Simulation summary

Crystal & Space group & Theory & Compression modulus [GPa] & measured \\
\hline
AuCu3-type Ga3Sc & - & LDA & 91 & - \\
Ga4Rh6YLa & P6/mmm & PET-OMat-S (machine-learned potential) & 141 & - \\
In3ScO6 & R3 & PBE & 157 & - \\
Mg & Fm-3m & PBE & 36 & Mg (hcp, P63/mmc): bulk modulus 35 GPa (298 K) \\